Formula & System & Method & Remark & Result \\
\hline
methylated amorphous SiO2 (a model of SiOCH), with 2.8 Si-CH3 and 1.4 OH per nm² & reaction [C4H12NSi]* + RuCpEt(CO)2 → [C4H12NSi]Ru(C5H5)Et(CO)* + CO (RuCpEt(CO)2 = dicarbonyl(cyclopentadienyl)(ethyl)ruthenium) at a full inhibitor layer of bis(dimethylamino)dimethylsilane (bound by SiMe2(NMe2)2 + H* → SiC4H12N* + C2H7N; 0.7 per nm²), 1.45 nm² cell, gas at 10 Pa & transition-state theory on optB88-vdW//r2SCAN+rVV10 & not checked against measurements; from a constrained structure, not a true saddle; one patch of a glass that a learned potential made; the slab may have a lower form; with estimated vibrations & log10 of the net rate per site in s⁻¹ at 150 °C, ignoring competing reactions -21.6; log10 of the net rate per site in s⁻¹ at 250 °C, ignoring competing reactions -17.8; log10 of the net rate per site in s⁻¹ at 350 °C, ignoring competing reactions -15.2 \\
a-Si$_{3}$N$_{4}$ with an areal density of 4.3 per nm² for NH$_{2}$ and 4.3 per nm² for NH & reaction C4H11O3Si* + H* → C4H10 + H2O3Si* at a full inhibitor layer of butyltrihydroxysilane (bound by Si(nBu)(OH)3 + NH2* → SiC4H11O3* + NH3; 3.4 per nm²), cell footprint 1.16 nm² & transition-state theory on HSE06-D3(BJ)//r2SCAN+rVV10 & r2SCAN+rVV10 missed its lab check on layers' densities and losses; its edge-sharing tetrahedra may be unusually reactive; one patch of a glass that a learned potential made; the slab has a lower form & log10 of the net rate per site in s⁻¹ at 150 °C, ignoring competing reactions -23.9; log10 of the net rate per site in s⁻¹ at 250 °C, ignoring competing reactions -17.0; log10 of the net rate per site in s⁻¹ at 350 °C, ignoring competing reactions -12.3; log10 of the net rate per site in s⁻¹ at 450 °C, ignoring competing reactions -8.9 \\
clean Ru(0001) surface & reaction [C4H9S]* + Hf(OiPr)4 → OiPr* + [C4H9S]Hf(OiPr)3 (Hf(OiPr)4 = tetraisopropoxohafnium) at a full inhibitor layer of butanethiol (bound by BuSH → C4H9S* + ½ H2; 5.7 per nm²), less one molecule per cell,, at a gas pressure of 10 Pa, in a 1.57 nm² simulation cell & transition-state theory on optB88-vdW//r2SCAN+rVV10 & not checked against measurements; a structure isn't fully relaxed; from a constrained structure, not a true saddle; the final products' energy is unknown; with estimated vibrations & log10 of the net rate per site in s⁻¹ at 150 °C, ignoring competing reactions -47.3; log10 of the net rate per site in s⁻¹ at 250 °C, ignoring competing reactions -39.1; log10 of the net rate per site in s⁻¹ at 350 °C, ignoring competing reactions -33.5 \\